Simulation summary

w-BN in P63mc, (21-30) surface, ending in BN over BN
functional: DFT (r2SCAN)
surface energy: 2.35 J/m²

NiAs-type RhBi(0001) slab, terminated by half a plane of Rh, with Bi beneath
functional: DFT (r2SCAN)
surface energy: 1.33 J/m²

ZrTiBi in I4/mmm, (110) surface, ending in half a plane of Ti over ZrBi
functional: DFT (r2SCAN)
surface energy: 1.05 J/m²

CaCN2(10-14) slab in R-3m, rhombohedral, N-terminated, with CaC beneath
functional: DFT (r2SCAN)
surface energy: 1.12 J/m²